formula & symmetry & case & method & γ_(001) (most stable termination, As-rich limit) [J/m^2] & work function of the energetically preferred (001) termination in the arsenic-rich limit [eV] \\
\hline
TiP-type ZrAs & P63/mmc & face: (0 0 1), rich: As & r2SCAN & 0.91 & 5.76 \\